- CaFe6Ge6 [P6/mmm], Ru substituting for Fe, 1 in 18: MACE-MPA-0 (machine-learned potential) energy of substitution -0.18 eV
- L12 Ni3Ge [Pm-3m], Re substituting for Ni, 1 in 24: PET-OMat-S (machine-learned potential) energy of substitution 1.46 eV
- beta-PbO₂, Sn_Pb defect, on 1 of 8 sublattice sites: MS-PBEl energy of substitution -2.54 eV
- rhombohedral Co7 Mo2 Nb3 W1 [R3m], Ti_Mo defect (8-fold site), on 1 of 8 sublattice sites: DFT-r2SCAN (remark: doubtful: it includes the strain energy of another functional's geometry) energy of substitution -0.55 eV
- monoclinic ordered In₀.₇₅Al₀.₂₅P₀.₆₂₅Sb₀.₃₇₅ [Pm], Cd_In defect (site 5 of 6), on 1 of 12 sublattice sites: DFT-r2SCAN energy of substitution 0.35 eV
- trigonal Al1 C1 Hf3 N1 [P3̄m1], Si_C defect, on 1 of 8 sublattice sites: SG4 (remark: doubtful: it includes the strain energy of another functional's geometry) energy of substitution 3.59 eV
- rhombohedral BaBiO3 [R-3], Co substituting for Bi (site 2 of 2), 1 in 6: DFT-r2SCAN (remark: doubtful) energy of substitution 0.78 eV
- triclinic Al5 Co2 Rh1 Ru2 [P1], Ni_Co defect (14-fold site), on 1 of 6 sublattice sites: r²SCAN+rVV10 energy of substitution -0.48 eV
- cubic Ga3 U1 [Pm3̄m], Cd_Ga defect, on 1 of 24 sublattice sites: PET-OMat-S (machine-learned potential) energy of substitution 0.95 eV
- orthorhombic ordered HgS₀.₂₅Se₀.₅Te₀.₂₅ [Pmm2], P_Se defect, on 1 of 8 sublattice sites: PET-OMat-S (machine-learned potential) energy of substitution 1.01 eV
- rhombohedral perovskite LaGaO₃, Cd_Ga defect, on 1 of 6 sublattice sites: DFT (LDA) (remark: doubtful: it includes the strain energy of another functional's geometry) energy of substitution 4.93 eV
- tetragonal Al1 Cu1 In4 Se8 [P4̄2m], S_Se defect (next to 1 Cu and 2 In), on 1 of 16 sublattice sites: DFT-HSE06 (remark: doubtful: it includes the strain energy of another functional's geometry) energy of substitution -0.02 eV
- chalcopyrite AgInSe2 [I-42d], As substituting for In, 1 in 8: MACE-MPA-0 (machine-learned potential) energy of substitution 1.83 eV
- RhCu2 [P-3m1], Fe substituting for Rh, 1 in 9: DFT-PBEsol energy of substitution -0.08 eV
- tetragonal Co2 P1 Si1 Y1 [I4mm], C_P defect, on 1 of 5 sublattice sites: DFT-r2SCAN (remark: doubtful: this method may have relaxed the cell to another structure than the given one) energy of substitution 3.15 eV
- trigonal Co7 Cu1 Ta3 Ti1 [P3m1], Ir_Co defect (next to 6 Co), on 1 of 21 sublattice sites: r²SCAN+rVV10 (remark: doubtful: it includes the strain energy of another functional's geometry) energy of substitution -0.70 eV